| crystal | space group | theory | result |
|---|---|---|---|
| intermetallic Sc₄Zn₃Sn | No. 166 | r2SCAN | elastic constant (C11) 162 GPa; elastic constant (C12) 50.4 GPa; elastic constant (C13) 32.6 GPa; elastic constant (C33) 162 GPa; elastic constant (C44) 37.6 GPa; elastic constant (C14) -26.2 GPa |
| intermetallic SrMgPt₂Al | No. 119 | r2SCAN | interband ε2 (0.5 eV) 44; interband ε2 (0.75 eV) 38; interband ε2 (1 eV) 25; interband ε2 (1.25 eV) 24; interband ε2 (1.5 eV) 22; interband ε2 (2 eV) 13 |
| thallium strontium iron oxide (TlSr₂FeO₅) | No. 36 | r²SCAN+U | hole mass (along c) 1.3 m_e; hole mass (along a) 3.2 m_e; hole mass (along b) 29 m_e |
| intermetallic Sc₃Au₂Zn₄ | No. 12 | r2SCAN | states at the Fermi level 0.47 per eV per atom |
| La₃PI₃ | No. 214 | r²SCAN+rVV10 | colour CIELAB (L*) 44; colour CIELAB (a*) 3; colour CIELAB (b*) -7; colour CIELAB (C*) 7 |
| intermetallic ScHf₃Pd₄ | No. 6 | r2SCAN | resistivity times mean free path along worst axis 22.6 ×10⁻¹⁶ Ω m² |
| barium bismuth selenide (Ba₂BiSe₄) | No. 55 | r²SCAN+rVV10 | interband ε2 (0.5 eV) 12; interband ε2 (0.75 eV) 12; interband ε2 (1 eV) 7.7; interband ε2 (1.25 eV) 4.2; interband ε2 (1.5 eV) 1.8; interband ε2 (2 eV) 1.2 |
| lanthanum actinium protactinium oxide (LaAcPa₂O₈) | No. 119 | r2SCAN | energy above hull 50 meV/atom; cohesive energy 7.49 eV/atom; density 9.19 g/cm³; formation energy with spin-orbit coupling -3.927 eV/atom |
| intermetallic Rb₄HgBi₂ | No. 166 | r²SCAN+rVV10 | distance to the next valence band 0.00 eV |
| Bi2InO4Cl | P4/mmm | r2SCAN | nearest neighbours (Bi–O) 2.21 Å; nearest neighbours (In–O) 2.32 Å; nearest neighbours (Bi–Cl) 3.37 Å |
| C9H5ClFNO2S | P21/c | r²SCAN+rVV10 | mean Bader charge (C) 0.18 e; mean Bader charge (H) 0.11 e; mean Bader charge (O) -1.33 e; mean Bader charge (N) -1.29 e; mean Bader charge (S) 2.76 e; mean Bader charge (Cl) -0.26 e |
| FeSiP3O11 | R-3c | HSE06 | theoretical least direct gap 4.45 eV |
| Ba₃BP₃O₁₂ | No. 73 | r2SCAN | elastic constant (C44) 27.4 GPa; elastic constant (C55) 16.0 GPa; elastic constant (C66) 24.6 GPa |
| cadmium indium protactinium oxide (Cd₂InPaO₆) | No. 146 | r2SCAN | hole mass (in the ab plane) 1.4 m_e; hole mass (along c) 1.2 m_e |
| PbSnAt₄ | No. 10 | HSE06 | theoretical least direct gap 1.77 eV; theoretical band gap with spin-orbit coupling 0.79 eV; theoretical least direct gap with spin-orbit coupling 0.79 eV |
| CoFeRhS4 | P4122 | r2SCAN | site moments (Co) -2.00 μB; site moments (Fe) 3.64 μB |
| Li₂MnOF₃ | No. 76 | r²SCAN+U | mean Bader basin volume (Li) 3.0 Å³; mean Bader basin volume (Mn) 8.0 Å³; mean Bader basin volume (O) 14.6 Å³; mean Bader basin volume (F) 14.4 Å³ |
| francium cerium bromide (FrCe₂Br₈) | No. 2 | HSE06 | theoretical band gap 0.2 eV |
| francium gold hydride (FrAuH₂) | No. 166 | r²SCAN+rVV10 | energy above hull 0.0 meV/atom; density 7.58 g/cm³; formation energy with spin-orbit coupling -0.263 eV/atom |
| potassium lead indium chloride (KPb₂InCl₆) | No. 146 | r²SCAN+rVV10 | theoretical least direct gap with spin-orbit coupling 2.68 eV |
| intermetallic Ta₂PdPt | No. 65 | r2SCAN | shear modulus 102 GPa; Young's modulus 269 GPa; Poisson ratio 0.32; density 17.1 g/cm³; hydrostatic bulk modulus 245 GPa; universal anisotropy index 2.0 |
| cerium palladium silicide (Ce₃Pd₅Si) | No. 74 | r2SCAN | formation energy -0.9 eV/atom |
| intermetallic Ta₃W | No. 63 | r2SCAN | colour CIELAB (L*) 73; colour CIELAB (a*) 1; colour CIELAB (b*) -1; colour CIELAB (C*) 2 |
| beta-PrZnPO | - | r2SCAN | bulk modulus 103 GPa |
| intermetallic Ni₃Cu | No. 139 | r2SCAN | colour CIELAB (L*) 85; colour CIELAB (a*) 2; colour CIELAB (b*) 3; colour CIELAB (C*) 4 |
| NdCo2In | Pmma | r2SCAN | net moment without 4f moments 3.67 μB per formula unit; magnetisation without 4f moments 0.55 T; spin polarisation at Fermi level percent without 4f moments -16 |
| intermetallic Nb₂Co₃Ga | No. 194 | r2SCAN | log moment slope with log volume 0.93; hydrostatic bulk modulus 187 GPa |
| intermetallic Ag₂Au₇Al₂ | No. 44 | r2SCAN | resistivity times mean free path along worst axis 15.6 ×10⁻¹⁶ Ω m² |
| rubidium copper chloride (RbCuCl₃) | No. 60 | r²SCAN+U+rVV10 | energy above hull 0.0 meV/atom; density 3.43 g/cm³ |
| BaSb₂Se₄ | No. 14 | r²SCAN+rVV10 | nearest neighbours (Sb–Se) 2.56 Å; nearest neighbours (Ba–Se) 3.28 Å |
| intermetallic TiCo₂Ni₆ | No. 12 | r2SCAN | electrons per atom (filled shells, Ti 3d) 3.0; band centre from the Fermi level (filled shells, Ti 3d) -2.65 eV; electrons per atom (filled shells, Co 3d) 7.7; band centre from the Fermi level (filled shells, Co 3d) -2.72 eV; electrons per atom (filled shells, Ni 3d) 8.8; band centre from the Fermi level (filled shells, Ni 3d) -2.34 eV |
| intermetallic VMoCrMn | No. 216 | r2SCAN | magnetisation 0.080 T; spin polarisation at Fermi level 9 % |